MoO2I2(ads) → MoO2I(ads) + I(ads) on Mo(110) at a CH3 precoverage of 7.1 nm⁻², simulation cell of 1.12 nm² in the surface plane
functional: rev-vdW-DF2
remark: this method missed its lab check on clean surfaces' barriers; the barrier may be too high, as the path starts above the reactants' lowest state; the saddle has no imaginary mode on a rigid slab; DFT didn't follow the whole path
forward barrier Ea,fwd, referenced to the adsorbed reactant: 0.88 eV
ETS relative to the gas-phase reactant: -2.44 eV
transition-state energy relative to that on the clean surface, both referenced to the gas phase: 3.49 eV

elementary step RhH(CO)4* → RhH(CO)3* + CO* on Rh(111) in the presence of 7.9 preadsorbed CO per nm², simulation cell of 1.01 nm² in the surface plane
functional: r²SCAN+rVV10//rev-vdW-DF2
remark: the same calculation in rev-vdW-DF2 missed its lab check on clean surfaces' barriers; a bond is so stretched that an adsorbate may be little more than its pieces; a ligand is bound by another atom than usual; a pose with a barely broken bond is lower; an adsorbed state may be short-lived; the saddle has no imaginary mode on a rigid slab; the slab's lower magnetic state isn't used
forward barrier Ea,fwd, referenced to the adsorbed reactant: 0.04 eV

CH3CH2I* → C2H5* + I* on Ir(111) at a MeCp precoverage of 1.9 nm⁻², simulation cell of 1.61 nm² in the surface plane
functional: rev-vdW-DF2
remark: this method missed its lab check on clean surfaces' barriers; further bonds break past the saddle
forward barrier Ea,fwd, referenced to the adsorbed reactant: 0.40 eV
ETS − E(separately adsorbed products): 1.61 eV

elementary step CH3OH* → CH3O* + H* on O-covered Ru(0001) with 5.9 preadsorbed O atoms per nm², simulation cell of 1.02 nm² in the surface plane
functional: rev-vdW-DF2
remark: this method missed its lab check on clean surfaces' barriers
forward barrier Ea,fwd, referenced to the adsorbed reactant: 1.02 eV
ETS − E(separately adsorbed products): 0.85 eV
transition-state energy relative to that on the clean surface, both referenced to the gas phase: 0.01 eV

the reaction Ru(dmbd)(CO)3* → Ru(dmbd)(CO)2* + CO* on Al-terminated RuAl(100) precovered with 6.2 CH3 per nm², 1.61 nm² cell, dmbd: 2,3-dimethylbutadiene
functional: optB88-vdW//rev-vdW-DF2
remark: the same calculation in rev-vdW-DF2 missed its lab check on clean surfaces' barriers; the barrier may be too high, as the path starts above the reactants' lowest state; a lower path may have been missed; DFT didn't follow the whole path
forward barrier Ea,fwd, referenced to the adsorbed reactant: 1.34 eV
ETS relative to the gas-phase reactant: 0.47 eV